Compound; Space group; Functional; Result
MnO₅Ti₂; Cmcm, No. 63; r2SCAN+U; "electron mass parallel to the a-axis 1.3 m₀; c-axis electron effective mass 3.4 m₀"
Cl₄H₄NTl; I4₁/a, No. 88; r2SCAN+rVV10; "m_e* in the ab plane 0.78 m₀; c-axis electron effective mass 0.88 m₀"
Fe₃Ge₂V₂; R3m, No. 160; r2SCAN; "m_e* in the ab plane 0.65 m₀; c-axis electron effective mass 0.53 m₀"
AgLi₃O₃; P4₂/mnm, No. 136; r2SCAN; "m_e* in the ab plane 1.1 m₀; c-axis electron effective mass 4.7 m₀"
CaNi₂O₁₈P₄V₂; Pmc2₁, No. 26; r2SCAN+U; electron mass parallel to the a-axis 15 m₀
B₂CsF₈Na; R3̄, No. 148; r2SCAN; "m_e* in the ab plane 0.61 m₀; c-axis electron effective mass 0.58 m₀"
CsF₆FeSb; P1, No. 1; r2SCAN+U; "m_e* at 28° from the (100) plane normal 2.9 m₀; electron effective mass along a direction 15° from [011] 4.8 m₀; electron effective mass along a direction 11° from [111̄] 7.7 m₀"
Mn₂Nb₃O₁₂V; Pc, No. 7; r2SCAN+U; "electron effective mass at 25° from the a axis 13 m₀; electron effective mass along b 18 m₀; electron effective mass along a direction 24° from [101] 32 m₀"
AsCaO₆Sb; P3̄1c, No. 163; r2SCAN; "m_e* in the ab plane 0.40 m₀; c-axis electron effective mass 0.60 m₀"
Cl₂OSc₂; C2/m, No. 12; r2SCAN+rVV10; "electron effective mass along a direction 10° from [001] 3.8 m₀; electron effective mass along b 7.0 m₀; m_e* at 10° from the (100) plane normal 12 m₀"
C₆H₈MnN₂O₄S; Cmcm, No. 63; r2SCAN+rVV10; "electron effective mass along b 1.8 m₀; electron mass parallel to the a-axis 7.8 m₀"
CaCuGe2O6; C2/c; r2SCAN; "electron effective mass along a direction 2° from [101̄] 4.3 m₀; electron effective mass along b 7.3 m₀; electron m* at 21° relative to the a–b plane normal 9.6 m₀"
CsCuCrCl6; C2; r2SCAN+U+rVV10; electron effective mass along b 8.7 m₀
KLiInBr3; P21/m; r2SCAN+rVV10; "electron effective mass along b 0.87 m₀; electron mass parallel to the a-axis 3.1 m₀; effective electron mass along c* 4.7 m₀"
O₈SnTiZr₂; P2, No. 3; r2SCAN; "electron effective mass along a direction 13° from [101̄] 1.1 m₀; electron effective mass along a direction 17° from [101] 3.9 m₀; electron effective mass along b 14 m₀"
BaCu₂O₇Si₂; Pnma, No. 62; r2SCAN; "c-axis electron effective mass 3.8 m₀; electron mass parallel to the a-axis 21 m₀"
Cl₃NSmY; C2/m, No. 12; r2SCAN; "electron effective mass along b 1.2 m₀; electron effective mass at 7° from the a axis 1.6 m₀; electron m* at 7° relative to the a–b plane normal 5.7 m₀"
Mn(SO4)F; C2/c; r2SCAN+U; "m_e* along [101̄] 0.29 m₀; m_e* along [101] 1.4 m₀; electron effective mass along b 29 m₀"
CrKO₆Te; P312, No. 149; r2SCAN; m_e* in the ab plane 34 m₀
Li₂MnO₁₄P₄V; P1, No. 1; r2SCAN+U; "electron effective mass along a direction 5° from [111̄] 19 m₀; m_e* at 31° from the (100) plane normal 32 m₀"
natrotantite (Na₂O₁₁Ta₄); -; r2SCAN; "m_e* in the ab plane 2.2 m₀; c-axis electron effective mass 1.5 m₀"
Br₂GeSr₃; Immm, No. 71; r2SCAN+rVV10; "electron mass parallel to the a-axis 0.22 m₀; c-axis electron effective mass 0.37 m₀; electron effective mass along b 0.84 m₀"
B₂Be₂O₆Pb; P1̄, No. 2; r2SCAN; "m_e* at 22° from the (100) plane normal 0.58 m₀; electron effective mass along a direction 13° from [011̄] 1.1 m₀; electron effective mass along a direction 12° from [110] 19 m₀"
KNpRb₂S₄; P2/m, No. 10; r2SCAN+rVV10; "electron effective mass along b 3.2 m₀; m_e* along [101̄] 6.4 m₀; electron effective mass along a direction 3° from [101] 45 m₀"
Cs2Rb3IO6; C2/m; r2SCAN; "m_e* at 7° from the (100) plane normal 0.45 m₀; electron effective mass along a direction 7° from [001] 0.47 m₀; electron effective mass along b 0.51 m₀"
Ca₄S₃Se; P2/c, No. 13; r2SCAN; "electron effective mass along a direction 2° from [101] 0.42 m₀; electron mass transverse to that direction 0.43 m₀"
Ag3Ni2F7; I4/mmm; r2SCAN+U; "m_e* in the ab plane 0.48 m₀; c-axis electron effective mass 0.47 m₀"
F₆NiRb₄; R3̄c, No. 167; r2SCAN+U; "m_e* in the ab plane 0.97 m₀; c-axis electron effective mass 0.98 m₀"
AgBr₄H₂Rb; I222, No. 23; r2SCAN+rVV10; "electron mass parallel to the a-axis 0.32 m₀; electron effective mass along b 0.42 m₀; c-axis electron effective mass 0.43 m₀"
AgCoS₂; R3m, No. 160; r2SCAN; "m_e* in the ab plane 0.44 m₀; c-axis electron effective mass 0.42 m₀"
NaO₄RbSe; P6₃, No. 173; r2SCAN; "m_e* in the ab plane 0.55 m₀; c-axis electron effective mass 0.59 m₀"
Al₄Ni₁₃O₂₈Sb₂Si₂; C2/m, No. 12; r2SCAN+U; "electron effective mass at 2° from the a axis 1.7 m₀; electron m* at 2° relative to the a–b plane normal 4.6 m₀; electron effective mass along b 6.8 m₀"